r2SCAN+U gives CrO5P (Cc) a mean Bader charge on chromium atoms of 2.23 e, a mean Bader charge on phosphorus atoms of 3.90 e and a mean Bader charge on oxygen atoms of -1.22 e.

r²SCAN predicts that Nb5Mn3 (P4/mmm) has a mean Bader charge on niobium atoms of 0.45 e and a mean Bader charge on manganese atoms of -0.74 e.

r²SCAN gives Au3ScLa2Ge4 (P-4m2) a mean Bader charge on lanthanum atoms of 1.62 e, a mean Bader charge on scandium atoms of 1.50 e, a mean Bader charge on gold atoms of -1.05 e and a mean Bader charge on germanium atoms of -0.39 e.

r²SCAN predicts that Co3Sn5Ge (C2/m) has a mean Bader charge on cobalt atoms of -0.49 e, a mean Bader charge on tin atoms of 0.29 e and a mean Bader charge on germanium atoms of 0.00 e.

r²SCAN predicts that Ir5MgY2B2 (P4/mbm) has a mean Bader charge on yttrium atoms of 1.74 e, a mean Bader charge on magnesium atoms of 1.61 e, a mean Bader charge on iridium atoms of -1.05 e and a mean Bader charge on boron atoms of 0.07 e.

r²SCAN gives ZnY (Pnma) a mean Bader charge on yttrium atoms of 1.45 e and a mean Bader charge on zinc atoms of -1.45 e.

r²SCAN gives SnMgRb (C2/m) a mean Bader charge on rubidium atoms of 0.70 e, a mean Bader charge on magnesium atoms of 1.42 e and a mean Bader charge on tin atoms of -2.12 e.

r2SCAN+rVV10 predicts that Cs5H2F3 (C2/m) has a mean Bader charge on cesium atoms of 0.84 e, a mean Bader charge on hydrogen atoms of -0.77 e and a mean Bader charge on fluorine atoms of -0.88 e.

r²SCAN predicts that CaMg3In7 (Cmcm) has a mean Bader charge on calcium atoms of 1.26 e, a mean Bader charge on magnesium atoms of 1.41 e and a mean Bader charge on indium atoms of -0.78 e.

r²SCAN gives In3Eu8 (P-1) a mean Bader charge on europium atoms of 0.89 e and a mean Bader charge on indium atoms of -2.37 e.

r²SCAN predicts that CoNaFr2H6 (P-3m1) has a mean Bader charge on francium atoms of 0.80 e, a mean Bader charge on sodium atoms of 0.82 e, a mean Bader charge on cobalt atoms of 0.46 e and a mean Bader charge on hydrogen atoms of -0.48 e.

r²SCAN gives Zn3Au6Sr (P21/c) a mean Bader charge on strontium atoms of 1.46 e, a mean Bader charge on gold atoms of -0.50 e and a mean Bader charge on zinc atoms of 0.51 e.

r²SCAN predicts that RuHf3N (Cmcm) has a mean Bader charge on hafnium atoms of 1.45 e, a mean Bader charge on ruthenium atoms of -2.38 e and a mean Bader charge on nitrogen atoms of -1.96 e.

r²SCAN predicts that CuScGe (P-62m) has a mean Bader charge on scandium atoms of 1.55 e, a mean Bader charge on copper atoms of -0.29 e and a mean Bader charge on germanium atoms of -1.26 e.

r²SCAN predicts that Au2Cu3Sr (P6/mmm) has a mean Bader charge on strontium atoms of 1.42 e, a mean Bader charge on copper atoms of 0.02 e and a mean Bader charge on gold atoms of -0.73 e.

r²SCAN gives ScMgPd4Ga2 (R-3m) a mean Bader charge on scandium atoms of 1.63 e, a mean Bader charge on magnesium atoms of 1.61 e, a mean Bader charge on palladium atoms of -0.94 e and a mean Bader charge on gallium atoms of 0.26 e.

r2SCAN+rVV10 gives Pd3Cs2S4 (Fmmm) a mean Bader charge on cesium atoms of 0.81 e, a mean Bader charge on palladium atoms of 0.28 e and a mean Bader charge on sulfur atoms of -0.61 e.

r²SCAN predicts that AuPdCaGe2 (I-4m2) has a mean Bader charge on calcium atoms of 1.45 e, a mean Bader charge on palladium atoms of -0.53 e, a mean Bader charge on gold atoms of -0.77 e and a mean Bader charge on germanium atoms of -0.07 e.

r2SCAN+U gives PuLaBaO6 (P-31c) a mean Bader charge on barium atoms of 1.68 e, a mean Bader charge on lanthanum atoms of 2.16 e, a mean Bader charge on plutonium atoms of 2.73 e and a mean Bader charge on oxygen atoms of -1.10 e.

r2SCAN+rVV10 gives NaAsF4 (P21/c) a mean Bader charge on sodium atoms of 0.91 e, a mean Bader charge on arsenic atoms of 2.08 e and a mean Bader charge on fluorine atoms of -0.75 e.

r²SCAN predicts that SnMgSr2 (Fm-3m) has a mean Bader charge on strontium atoms of 1.24 e, a mean Bader charge on magnesium atoms of -0.39 e and a mean Bader charge on tin atoms of -2.09 e.

r²SCAN predicts that ZnSc2As (Amm2) has a mean Bader charge on scandium atoms of 1.48 e, a mean Bader charge on zinc atoms of -1.20 e and a mean Bader charge on arsenic atoms of -1.76 e.

r2SCAN+U gives URb2Br6 (P21/c) a mean Bader charge on rubidium atoms of 0.87 e, a mean Bader charge on uranium atoms of 2.25 e and a mean Bader charge on bromine atoms of -0.67 e.

r²SCAN predicts that Ga2Pd7Ca3 (R-3m) has a mean Bader charge on calcium atoms of 1.40 e, a mean Bader charge on palladium atoms of -0.72 e and a mean Bader charge on gallium atoms of 0.41 e.

r²SCAN predicts that HgAg2Cl2F2 (C2/m) has a mean Bader charge on silver atoms of 0.73 e, a mean Bader charge on mercury atoms of 1.09 e, a mean Bader charge on chlorine atoms of -0.56 e and a mean Bader charge on fluorine atoms of -0.71 e.

r2SCAN+rVV10 gives rhombohedral boron monosulfide a mean Bader charge on boron atoms of 1.12 e and a mean Bader charge on sulfur atoms of -1.12 e.

r2SCAN+rVV10 gives C14H15ClN4O (P-1) a mean Bader charge on carbon atoms of 0.36 e, a mean Bader charge on hydrogen atoms of 0.11 e, a mean Bader charge on oxygen atoms of -1.20 e, a mean Bader charge on nitrogen atoms of -1.29 e and a mean Bader charge on chlorine atoms of -0.21 e.

r²SCAN gives MoTa3 (Pmma) a mean Bader charge on tantalum atoms of 0.21 e and a mean Bader charge on molybdenum atoms of -0.62 e.

r2SCAN+rVV10 gives Sr2ZnSbAs (Cmc21) a mean Bader charge on strontium atoms of 1.42 e, a mean Bader charge on zinc atoms of 0.16 e, a mean Bader charge on antimony atoms of -1.34 e and a mean Bader charge on arsenic atoms of -1.66 e.

r²SCAN gives Ag2La2O2TeS (P4mm) a mean Bader charge on silver atoms of 0.23 e, a mean Bader charge on lanthanum atoms of 2.05 e, a mean Bader charge on oxygen atoms of -1.35 e, a mean Bader charge on tellurium atoms of -0.82 e and a mean Bader charge on sulfur atoms of -1.05 e.

r²SCAN gives TcNbP (Pnma) a mean Bader charge on niobium atoms of 1.24 e, a mean Bader charge on technetium atoms of -0.14 e and a mean Bader charge on phosphorus atoms of -1.10 e.

r²SCAN predicts that TcNa2K3O6 (C2/m) has a mean Bader charge on potassium atoms of 0.82 e, a mean Bader charge on sodium atoms of 0.88 e, a mean Bader charge on technetium atoms of 2.72 e and a mean Bader charge on oxygen atoms of -1.16 e.